First-principles data

orthorhombic MgVO$_{3}$ [#63], under biaxial strain of +1.6% in the (100) plane / TASK / largest local spin magnetic moment μ$_{spin}$ 1.138 Bohr magnetons
trigonal RbCdSbCl$_{6}$ [#149], under biaxial strain of -1.2% in the (0001) plane / ωB97X / calculated band gap E$_{g}$ 8.83 eV
Ti6CoPt [I4/mmm], +2% biaxial strain in the (001) plane / MACE-MPA-0 (machine-learned potential) / average volume per atom 16.0 Å³/atom
monoclinic Ag$_{2}$P$_{2}$Se$_{7}$ [#12] / MACE-MPA-0 (machine-learned potential) (remark: without LO-TO splitting) / top zone-centre optical mode 290 cm⁻¹